Calculated properties

hexagonal Cs<sub>2</sub>TiGe<sub>3</sub>O<sub>9</sub> (P6<sub>3</sub>/m, #176) | r2SCAN+rVV10 | formation energy: -2.28 eV per atom
trigonal Ca<sub>2</sub>In<sub>2</sub>S<sub>5</sub> (P-3m1, #164) | HSE06+D3 | a-axis lattice thermal conductivity at 300 K (BTE, HSE06): 11.10 W m-1 K-1 | phononic thermal conductivity κ<sub>ph</sub> parallel to the crystallographic b axis at 300 K from the BTE at the HSE06 level: 11.10 W m-1 K-1 | κ<sub>L</sub> along c at 300 K (HSE06, phonon BTE): 2.18 W m-1 K-1 | relative weight of the four-phonon channel in the scattering of phonons that carry heat, from HSE06-based Boltzmann transport at 300 K: 12.1 % | κ<sub>L</sub> along the highest-κ<sub>L</sub> direction (BTE, HSE06, 300 K): 11.10 W m-1 K-1 | MFP below which phonons contribute 50% of κ<sub>lat</sub> at 300 K (HSE06, BTE): 40.5 nm